With r2SCAN+rVV10 with HSE06 band edges, we obtain for the Cu6Sn5(100) [C2/c]/Sc4C3(110) [I-43d] interface (remark: this method failed a lab check: a barrier's change between two metals on one substrate) an electron barrier of 1.03 eV and a hole barrier of -0.06 eV.
With r2SCAN+rVV10 with HSE06 band edges, we obtain for Ir(001) on CaF2(110) (fluorite structure) an electron barrier of 4.63 eV.
Calculations on a TaS2 contact to PdS2 monolayer with r2SCAN+rVV10 with HSE06 band edges (remark: this method failed a lab check: a barrier's change between two contacts, against spectra) yield an electron barrier of 1.605 eV and a hole barrier of 0.632 eV.
With r2SCAN with HSE06 band edges, we obtain for HfSi on Si(111), with segregated H (remark: this method failed its lab check) an electron barrier of 0.15 eV and a hole barrier of 0.97 eV.
Calculations on NiSi2 on BP(110) with r2SCAN with HSE06 band edges (remark: this method failed a lab check: a barrier's change between two contacts on one III–V crystal; this method failed a lab check: a barrier's change between two nitrides or other such compounds on Si or Ge) yield an electron barrier of 1.07 eV and a hole barrier of 0.87 eV.
With r²SCAN, we obtain for fluorine interstitial at the NiSi(100)/Si(111) interface (areal density 1.3 × 10¹⁴ cm⁻²) (remark: another sort of site lies lower; an idealized interface; this method failed its lab check) an electron barrier of 0.36 eV and a hole barrier of 0.41 eV.
Calculations on an YB12/CdZnTe2(110) Schottky junction with r2SCAN with HSE06 band edges (remark: this method failed its lab check) yield an electron barrier of 0.38 eV and a hole barrier of 1.09 eV.
Calculations on an a-ZrO2 gate dielectric on GaN with r2SCAN with hybrid band edges (remark: a learned potential made the glass; this method failed a lab check: barrier for electrons) yield an electron barrier of 1.145 eV. As measured, the interface of GaN with ZrO2 has a conduction band offset of 1.2 eV (ZrO2's edge is the higher, film, ZrO2 by atomic layer deposition, XPS).
With r2SCAN with HSE06 band edges, we obtain for BaSi on Si(111), with segregated Sr (remark: this method failed its lab check) an electron barrier of 0.67 eV and a hole barrier of 0.45 eV.
With r2SCAN+rVV10 with HSE06 band edges, we obtain for the NbAs(101) [I41md]/SnF3(110) [Fm-3m] interface (remark: this method failed a lab check: a barrier's change between two metals on one substrate) an electron barrier of 1.10 eV and a hole barrier of 2.87 eV.
Calculations on an a-ZrO2 gate dielectric on Ge7Sn with r2SCAN with hybrid band edges (remark: a learned potential made the glass; this method failed its lab check) yield an electron barrier of 2.315 eV and a hole barrier of 3.113 eV.
With r2SCAN with HSE06 band edges, we obtain for Ag3Sb on 4H-SiC(0001) (remark: this method failed its lab check) an electron barrier of 1.48 eV and a hole barrier of 1.66 eV.
Calculations on an a-Al0.6Be0.4O1.3 gate dielectric on GaN with r2SCAN with hybrid band edges (remark: a learned potential made the glass; this method failed a lab check: barrier for electrons) yield an electron barrier of 2.689 eV.
Calculations on a RhIn/GaP(001) Schottky junction with r2SCAN with HSE06 band edges (remark: this method failed its lab check) yield an electron barrier of 1.32 eV and a hole barrier of 0.91 eV.
With r2SCAN+rVV10 with HSE06 band edges, we obtain for Os(0001) on top of GaN(11−20) (wurtzite type) an electron barrier of 1.32 eV.
With r2SCAN+rVV10 with HSE06 band edges, we obtain for Sb(0001) on top of MgO(001) (rock salt type) an electron barrier of 4.48 eV.
With r2SCAN+rVV10 with HSE06 band edges, we obtain for a Pb(110) contact to MoTe2 monolayer (remark: this method failed a lab check: a barrier's change between two contacts, against spectra) an electron barrier of 0.409 eV and a hole barrier of 0.967 eV.
Calculations on ZrGe2 on ZnO(0001) with r2SCAN with HSE06 band edges (remark: this method failed its lab check) yield an electron barrier of -1.05 eV and a hole barrier of 3.55 eV.
Calculations on the TiSi(001) [Pnma]/HfSe2(0001) [P-3m1] interface with r2SCAN+rVV10 with HSE06 band edges (remark: this method failed a lab check: a barrier's change between two metals on one substrate) yield an electron barrier of 0.18 eV and a hole barrier of 0.82 eV.
Calculations on a TaMoN/GaAs(001) Schottky junction with r2SCAN with HSE06 band edges (remark: this method failed its lab check) yield an electron barrier of 0.56 eV and a hole barrier of 0.66 eV.
With r²SCAN, we obtain for Sb on the shared Ge/Si sublattice at the interface of NiSi0.5Ge0.5(10-1) with Si0.5Ge0.5(111) (areal density 1.88 × 10¹⁴ cm⁻²) (remark: a nearly equal site gives another shift; an idealized interface; this method failed its lab check) an electron barrier of 0.30 eV and a hole barrier of 0.30 eV.
Calculations on a Be/InAs(001) Schottky junction with r2SCAN with HSE06 band edges (remark: this method failed a lab check: a barrier's change between two contacts on one III–V crystal; this method failed a lab check: a barrier's change between two nitrides or other such compounds on Si or Ge) yield an electron barrier of -0.59 eV and a hole barrier of 0.84 eV.
Calculations on the Ti2AlC(0001) [P63/mmc]/SrCu2O2(100) [I41/amd] interface with r2SCAN+rVV10 with HSE06 band edges (remark: this method failed a lab check: a barrier's change between two metals on one substrate) yield an electron barrier of 1.01 eV and a hole barrier of 2.09 eV.
With r2SCAN+rVV10 with HSE06 band edges, we obtain for the ScAl3(110) [Pm-3m]/Ga2AsP(100) [P-4m2] [zincblende (110)] interface (remark: this method failed a lab check: a barrier's change between two metals on one substrate) an electron barrier of 1.26 eV and a hole barrier of 0.50 eV.
Calculations on Pm-3m PrMg(110) on Fd-3m MgAl2O4(110) with r2SCAN+rVV10 with HSE06 band edges (remark: this method failed a lab check: a barrier's change between two metals on one substrate; 4f levels left out) yield an electron barrier of 2.47 eV and a hole barrier of 4.80 eV.
Calculations on Mo(110) on top of Y2Si2O7(110) (thortveitite type) with r2SCAN+rVV10 with HSE06 band edges yield an electron barrier of 1.95 eV.
Calculations on the Co2MnGe(110) [Fm-3m]/InGaAs2(100) [P-4m2] [zincblende (110)] interface with r2SCAN+rVV10 with HSE06 band edges (remark: this method failed a lab check: a barrier's change between two metals on one substrate) yield an electron barrier of -0.36 eV and a hole barrier of 0.92 eV.
Calculations on a ZrOs/4H-SiC(0001) Schottky junction with r2SCAN with HSE06 band edges (remark: this method failed its lab check) yield an electron barrier of 1.43 eV and a hole barrier of 1.71 eV.
With r2SCAN+rVV10 with HSE06 band edges, we obtain for the Mo3Ga(111) [Pm-3n]/HfS2(0001) [P-3m1] interface (remark: this method failed a lab check: a barrier's change between two metals on one substrate) an electron barrier of 0.24 eV and a hole barrier of 1.61 eV.
With r2SCAN with HSE06 band edges, we obtain for an YRh/ZnO(0001) Schottky junction (remark: this method failed its lab check) an electron barrier of -0.63 eV and a hole barrier of 3.13 eV.
Calculations on a TaRu/AlGaN2(10-10) Schottky junction with r2SCAN with HSE06 band edges (remark: this method failed its lab check) yield an electron barrier of 1.55 eV and a hole barrier of 2.64 eV.
With r2SCAN with HSE06 band edges, we obtain for a NbN/AlN(0001) Schottky junction (remark: this method failed its lab check) an electron barrier of 3.26 eV and a hole barrier of 2.35 eV.